Task: estimate the r2SCAN+rVV10 with HSE06 band edges result for a film of monoclinic strontium dialuminate (110) on rhombohedral Ba2NF(01-12).
Answer: Ev(SrAl4O7) - Ev(Ba2NF) -3.46 eV and Ec(SrAl4O7) - Ec(Ba2NF) 0.296 eV

Task: estimate the r2SCAN+rVV10 result for a tetragonal iron platinum (101)/monoclinic zirconia(110) stack (remark: this method failed a lab check: work of separation).
Answer: work of separation 1.67 J/m2